Compound	Space group	Case	Functional	Remark	Result
SnGeS4	P2/m	-	r2SCAN+D3(BJ)	doubtful	harmonic mean of the directional hole effective masses 0.794 m0
monoclinic Y2Bi2Se3Te3	Cm, No. 8	2D sheet, 1 monolayer	PBE+D3(BJ)	-	harmonic mean of the directional hole effective masses 0.465 m0
triclinic Mg5ZnAl4N8	P1, No. 1	-	DFT (r2SCAN)	doubtful	harmonic mean of the directional hole effective masses 1.915 m0
monoclinic Cs3KAg2Bi2	Pm, No. 6	-	PBE+D3(BJ)	-	harmonic mean of the directional hole effective masses 4.978 m0; E_mix (ref. K2AgBi and Cs2AgBi, both Cmcm) 11.11 meV per atom